Compound, Symmetry, Case, Theory, Remark, Result
monoclinic zirconium(IV) oxide, P21/c, (Sc_Zr + Ti_Zr) complex, PBE0, -, binding energy (positive if they attract) (Sc_Zr(0) + Ti_Zr(0) → Sc_Zr–Ti_Zr(0)) 0.08 eV; binding energy (positive if they attract) (Sc_Zr(-1) + Ti_Zr(0) → Sc_Zr–Ti_Zr(-1)) 0.10 eV; binding energy (positive if they attract) (Sc_Zr(-1) + Ti_Zr(-1) → Sc_Zr–Ti_Zr(-2)) -0.16 eV
monoclinic HfO2, P21/c, S on O's site next to Sn on Hf's site, PBE0, the host may rearrange around S_O–Sn_Hf(+6); S_O–Sn_Hf(+6) may not be converged; the host may rearrange around S_O(+6); S_O(+6) may not be converged; a level of S_O–Sn_Hf may be missing, binding energy (positive if they attract) (S_O(+6) + Sn_Hf(0) → S_O–Sn_Hf(+6)) 0.31 eV
alpha-Al2O3, R-3c, Ge on Al's site next to Si on Al's site, HSE06, some electrons of Ge_Al(-3) may be the host's own; some electrons of Si_Al(-3) may be the host's own, binding energy (positive if they attract) (Fermi level at the conduction band's bottom) 0.13 eV
elemental silicon, -, (B_Si + Na_i) complex, HSE06, -, binding energy (positive if they attract) (B_Si(-1) + Na_i(+1) → B_Si–Na_i(0)) 0.28 eV
α-quartz SiO2, P3221, Al on Si's site next to S on O's site, r2SCAN, Al_Si–S_O(+3) may not be converged; S_O(+2) may not be converged; the host may rearrange around S_O(+2), binding energy (positive if they attract) (Al_Si(+1) + S_O(+2) → Al_Si–S_O(+3)) 2.90 eV
4H-carborundum, -, (Cl_C + Ga_Si) complex, HSE06, -, binding energy (positive if they attract) (Fermi level at the valence band's top) 1.86 eV; binding energy (positive if they attract) (Fermi level at mid-gap) 2.09 eV; binding energy (positive if they attract) (Fermi level at the conduction band's bottom) 0.60 eV; binding energy (positive if they attract) (between neutral defects) 3.66 eV
wurtzite GaN, P63mc, Sn on Ga's site next to interstitial H, HSE06, -, binding energy (positive if they attract) (Sn_Ga(+1) + H_i(+1) → Sn_Ga–H_i(+2)) -0.49 eV; binding energy (positive if they attract) (Sn_Ga(+1) + H_i(-1) → Sn_Ga–H_i(0)) 0.98 eV
monoclinic gallium sesquioxide, -, (S_O + v_O) complex, HSE06, -, binding energy (positive if they attract) (S_O(+2) + v_O(+2) → S_O–v_O(+4)) -0.33 eV; binding energy (positive if they attract) (S_O(0) + v_O(+2) → S_O–v_O(+2)) 0.55 eV; binding energy (positive if they attract) (S_O(0) + v_O(0) → S_O–v_O(0)) 0.07 eV